DFT results

Crystal; System; Method; Remark; d_min(Sn-W) [Å]; Minimum Sn-Sn internuclear distance [Å]; Bader charge on the tin solute [e]; Δδn (normal expansion, relative to clean GB) [Å]
Sn at the Σ = 5 (310)[001] symmetric tilt grain boundary in bcc W; occupying W lattice sites, 6.3 solutes per nm²; DFT (r2SCAN); the solute changed the boundary's structure; 2.67; 3.17; -0.06; 0.27